When a (100) film of YRu2GeSi (about 8 Å thick, with Fe for the outermost Ru) is calculated with SOGGA, the total magnetic moment per atom is 0.41 μ_B/atom. We ran HSE06 on the (100) face of tetragonal CMn2Sc2Si2 [I4/mmm, no. 139] (9.4 Å thick film) and found that its total magnetic moment per atom is 1.07 μ_B/atom. When the (110) face of tetragonal Al2FePd [P4/mmm, no. 123] (4.1 Å thick film) is calculated with PBEsol, the total magnetic moment per atom is 0.62 μ_B/atom. When Nb3Co4Ag [C2/m] is calculated with PBEsol, the total magnetic moment per atom is 0.23 μ_B/atom. We ran SOGGA on the (100) face of tetragonal BaGe2Mn2 [I4/mmm, no. 139] (8.1 Å thick film) and found that its total magnetic moment per atom is 0.86 μ_B/atom. When the (110) surface of Fe2HfF8 [I-42m] (10.4 Å film) is calculated with r²SCAN+rVV10, the total magnetic moment per atom is 0.73 μ_B/atom. When the (001) face of monoclinic Fe4Pd2Pt3 [C2/m, no. 12] (7.7 Å thick film) is calculated with HSE06, the total magnetic moment per atom is 1.75 μ_B/atom. When the (010) face of orthorhombic FeIr3Zn2 [Cmmm, no. 65] (12.7 Å thick film) is calculated with PBEsol, the total magnetic moment per atom is 0.61 μ_B/atom.